First-principles data

r2SCAN+D3(BJ)-ATM gives a (110)-oriented surface of zircon scandium orthovanadate (4.8 Å thick layer) an electron affinity (EA) of 4.90 eV.